Calculated properties

PBEsol gives Al₅Ti₃ (space group Pmmm) (+2% isotropic strain within the (010) plane) a density of states within about 0.2 eV of the Fermi level of 0.626 states/eV per atom, an energy relative to the unstrained cell of 8.457 meV/atom and a mean in-plane stress, positive in tension of 4.138 GPa.

PBE predicts that CsGaOTe (space group Pmm2) has a density of states within about 0.2 eV of the Fermi level of 0.186 states/eV per atom and a mean Fermi velocity of 9.083 10⁵ m/s.